First-principles data

According to PBEsol, the band of the bend of OH bonded to Si (the 2nd highest in wavenumber of 3 such; 2 modes per cell) at the reacting site after the step Si-O-H* + HfCl4 → Si-O-HfCl3* + HCl (earlier: SiCl4 binds at O-H and loses Cl as HCl, then H2O replaces the grafted group's Cl with OH, releasing HCl (three times)) on α-cristobalite SiO2(101) with 4.9 single silanols per nm² (1.6 nm² cell) (remark: such values missed their lab check in r2SCAN+rVV10; the product may have lower forms) has an intensity-weighted ⟨ν̃_harm⟩ of 1045 cm-1.